r2SCAN+rVV10 gives a free-standing (111) slab of polar orthorhombic (Pca21) Hf$_{0.5}$Zr$_{0.5}$O$_2$ with 10 cation layers (polarization along the c axis, alternating Hf/Zr layers, bare surfaces) (remark: not checked against measurements) an average net cation charge from Bader analysis in cation layer 1, counted from the face with positive bound charge of 2.64 e, an average net cation charge from Bader analysis in cation layer 2, counted from the face with positive bound charge of 2.67 e, an average net cation charge from Bader analysis in cation layer 3, counted from the face with positive bound charge of 2.67 e, an average net cation charge from Bader analysis in cation layer 4, counted from the face with positive bound charge of 2.67 e, an average net cation charge from Bader analysis in cation layer 5, counted from the face with positive bound charge of 2.67 e and an average net cation charge from Bader analysis in cation layer 6, counted from the face with positive bound charge of 2.67 e.